DFT results

| crystal | symmetry | case | functional | typical distance from O to the nearest O [Å] | typical distance from O to the nearest Si [Å] | typical distance from O to the nearest Co [Å] | typical distance from Si to the nearest Si [Å] | typical distance from Si to the nearest Co [Å] | typical distance from Co to the nearest Co [Å] |
|---|---|---|---|---|---|---|---|---|---|
| dicobalt silicide | Pnma | randomly placed interstitial O atoms, 12.0 per 100 lattice sites, begun with parallel moments | DFT (PBEsol) | 3.68 | 1.81 | 2.02 | 3.00 | 2.23 | 2.46 |